Simulation summary

[HSE12s] ordered AgGe0.5Si0.5Te2 (Fmm2, no. 42): calculated Eg^dir = 0.620 eV
[r2SCAN] Ag2CaCl4 (C2/m, no. 12), on the lattice of Ag2CaBr4: calculated Eg^dir = 2.839 eV
[rMS-RPBEl] C6H14N4O4S2 (P-1, no. 2), at 1 GPa: calculated Eg^dir = 2.733 eV
[M11] Bi2Si3O9 (P6_3/m, no. 176), +2.4% uniaxial strain along [1-100]: calculated Eg^dir = 10.72 eV
[r2SCAN0] K2LiScBr6 (I4/m, no. 87), -0.75% biaxial strain in the (001) plane: calculated Eg^dir = 5.640 eV
[HSE06] Y3ScO6 (R-3), at 4 GPa: calculated Eg^dir = 6.350 eV
[DSH] SrMg2As2O8 (P-3, no. 147): calculated Eg^dir = 8.183 eV
[r2SCAN] Ca2LaPO6 (P21/c): calculated Eg^dir = 4.519 eV
[r2SCAN-L] HgO (P3221): calculated Eg^dir = 1.642 eV
[r2SCAN+rVV10] ordered Cs2Se0.25S0.25Te0.5 (P2/m, no. 10), on the lattice of Rb8SeSTe2: calculated Eg^dir = 2.200 eV
[HSE06] ordered SrS0.5Te0.5 (P4/nmm, no. 129): calculated Eg^dir = 2.792 eV, hole effective mass (harmonic mean over directions) = 0.634 m₀
[HSE06] Ca2NiN2 (C2/m), -1% uniaxial strain along [010] (remark: doubtful): calculated Eg^dir = 0.652 eV